First-principles data

MgAlO(AsO4) in No. 15 by r2SCAN → mean Bader charge on magnesium atoms 1.76 e, mean Bader charge on aluminum atoms 2.61 e, mean Bader charge on arsenic atoms 2.85 e, mean Bader charge on oxygen atoms -1.44 e
ScZr3Pd4 in I4/mmm by r2SCAN → mean Bader charge on scandium atoms 1.59 e, mean Bader charge on zirconium atoms 1.48 e, mean Bader charge on palladium atoms -1.51 e
K2Cu2PaS4 in No. 12 by r2SCAN → mean Bader charge on potassium atoms 0.81 e, mean Bader charge on copper atoms 0.45 e, mean Bader charge on protactinium atoms 2.11 e, mean Bader charge on sulfur atoms -1.16 e
Ca2MgCu3As4 in P-4m2 by r2SCAN → mean Bader charge on calcium atoms 1.45 e, mean Bader charge on magnesium atoms 1.61 e, mean Bader charge on copper atoms 0.00 e, mean Bader charge on arsenic atoms -1.13 e
α-Cd3P2 in P42/nmc by r2SCAN → mean Bader charge on cadmium atoms 0.64 e, mean Bader charge on phosphorus atoms -0.96 e
ordered ZnGa0.75Al0.25 in No. 12 by r2SCAN → mean Bader charge on zinc atoms -0.16 e, mean Bader charge on gallium atoms -0.04 e, mean Bader charge on aluminum atoms 0.74 e
GaAl3As4 in P-43m by r2SCAN → mean Bader charge on gallium atoms 0.78 e, mean Bader charge on aluminum atoms 2.08 e, mean Bader charge on arsenic atoms -1.75 e
AgPSe3 in C2/m by r²SCAN+rVV10 → mean Bader charge on silver atoms 0.38 e, mean Bader charge on phosphorus atoms 0.47 e, mean Bader charge on selenium atoms -0.29 e
KNaPt(CN)4·3H2O in No. 9 by r²SCAN+rVV10 → mean Bader charge on potassium atoms 0.89 e, mean Bader charge on sodium atoms 0.89 e, mean Bader charge on platinum atoms 0.65 e, mean Bader charge on carbon atoms 0.88 e, mean Bader charge on oxygen atoms -1.25 e, mean Bader charge on nitrogen atoms -1.47 e
Ti8TaNb6 in R-3 by r2SCAN → mean Bader charge on titanium atoms 0.61 e, mean Bader charge on tantalum atoms -1.24 e, mean Bader charge on niobium atoms -0.61 e
C16H14N2O2S in P-1 by r²SCAN+rVV10 → mean Bader charge on carbon atoms 0.24 e, mean Bader charge on hydrogen atoms 0.07 e, mean Bader charge on oxygen atoms -1.20 e, mean Bader charge on nitrogen atoms -1.29 e, mean Bader charge on sulfur atoms 0.18 e
Nb4MoS10 in No. 160 by r²SCAN+rVV10 → mean Bader charge on niobium atoms 1.72 e, mean Bader charge on molybdenum atoms 1.36 e, mean Bader charge on sulfur atoms -0.82 e